Calculated properties

| Crystal | Space group | Case | Functional | Remark | E_a(Mo, ⊥ c, 300 °C) for net transport, non-tracer [eV] | log10 of the mass-transport (not tracer) diffusion coefficient of Mo in cm²/s at 100 °C in the basal plane | log10 of the mass-transport (not tracer) diffusion coefficient of Mo in cm²/s at 300 °C in the basal plane | log10 of the mass-transport (not tracer) diffusion coefficient of Mo in cm²/s at 400 °C in the basal plane |
|---|---|---|---|---|---|---|---|---|
| rhombohedral Al5Mo | R-3c | Al-rich by 0.2 at.% | PBEsol + transition-state theory with r2SCAN vibrations | the same calculation in r2SCAN missed its lab check on diffusion in compounds; a lower path may exist | 4.12 | -58.5 | -39.0 | -33.7 |